{"compound": "Cu at the Σ5 (001) twist grain boundary in fcc Ir", "system": "one solute atom per 0.74 nm²", "method": "DFT (r2SCAN)", "remark": "not checked against measurements", "E_seg^FS (substitutional site in bulk Ir → as-cleaved surface site, negative = bound) [eV]": -0.68}